Simulation summary

| formula | space group | theory | remark | calculated bandgap [eV] |
|---|---|---|---|---|
| FeSb₂O₆ | No. 136 | HSE06 hybrid DFT | - | 0.5 |
| AuBr₂ | No. 2 | HSE06 hybrid DFT | - | 1.1 |
| CuInGeS₄ | No. 82 | HSE06 with spin-orbit coupling | - | 2.4 |
| AsPO₅ | No. 19 | HSE06 hybrid DFT | - | 4.5 |
| Cu₂CdGeSeS₃ | No. 8 | r2SCAN meta-GGA | - | 0.6 |
| YSbSe₃ | No. 11 | HSE06 hybrid DFT | - | 1.3 |
| Sr₂BiO₄ | No. 55 | r2SCAN meta-GGA | - | 0.0 |
| Be₂GeSiN₄ | No. 7 | HSE06 hybrid DFT | - | 6.1 |
| fluorite-type UN₂ | - | HSE06 hybrid DFT | - | 1.5 |
| C4N6 | Cmce | HSE06 hybrid DFT | - | 3.2 |
| AsTeSe₂ | No. 1 | HSE06 hybrid DFT | - | 2.7 |
| NaCl-type TmS | - | r2SCAN meta-GGA | 4f levels left out | 0.0 |